skippenite (Bi<sub>2</sub>Se<sub>2</sub>Te), 2D form, 2-layer stack | r2SCAN+D3(BJ) | ionization energy 5.82 eV
cubic Ag<sub>2</sub>O(111) slab, 10.9 Å slab | WC | ionization energy 5.02 eV
ordered Cd<sub>0.5</sub>Zn<sub>0.5</sub>Cl<sub>2</sub>, 2D form | PBE | ionization energy 7.91 eV
GaSb, film with its surfaces parallel to the (110) planes, thickness ~9 Å, Bi replacing the outermost Sb atoms | PBEsol+D3 | ionization energy 3.94 eV